AlB2N3 (space group Cm) was studied in DFT (LDA) (remark: doubtful), where its hole conductivity effective mass (directional harmonic mean) equals 1.082 m_0. Within DFT-PBEsol, Mg5ZnO6 (space group C2/m) (-1.2% biaxial strain in the (001) plane) (remark: doubtful) is found to have a hole conductivity effective mass (directional harmonic mean) of 1.579 m_0.